Computed values

crystal & symmetry & theory & incompressibility [GPa] \\
\hline
Sc15HfO24 & R-3 & DFT-r2SCAN & 180 \\